DFT results

formula  symmetry  system  theory  result
Co3NiSi8  C2/m, monoclinic  (100) biaxial strain, ε_∥ = +2.4%, ε_⊥ = 0  PET-OMat-S (machine-learned potential)  energy relative to the unstrained cell 13.81 meV/atom; mean in-plane stress, positive in tension 7.067 GPa
ZrSnS2Se2  C2, monoclinic  under uniaxial strain of +3% in the [010] direction  PBE0@PBE  calculated band gap 2.7 eV
MnRuO3  R3c, rhombohedral  (0001) in-plane biaxial strain of -2%  PBE  volume 10 Å³ per atom
Li2TaPO6  R-3, rhombohedral  -  r²SCANh  calculated band gap 4.9 eV